formula & space group & case & functional & calculated band gap [eV] \\
\hline
CaAuSb & P6$_3$mc & (10-10) plane strained biaxially by +2.4%, remaining dimensions unchanged & DFT (PBEsol) & 0.0 \\